Simulation summary

When a C vacancy near the interface of SiO2 on 4H-SiC(11-20) (0.8 Å into the 4H-SiC from interface 2, at a site bonded to 1 O + 3 Si) is calculated with HISS (remark: one site in one model; a metastable level in HSE06; the defect moves or rebonds away from this site; includes a wider rearrangement of the stack; the same calculation in HSE06 missed its lab check), the transition level above valence band of 4H-SiC (+1/0) is 2.45 eV.